crystal	symmetry	functional	remark	formation energy [eV/atom]
TaW3Si8	Cmmm, orthorhombic	PET-MAD-S 1.6 (machine-learned potential)	-	-0.32
ScGe2SbSe5	P3m1, trigonal	PET-OMAD-S (machine-learned potential)	doubtful: it includes the strain energy of another functional's geometry	-0.63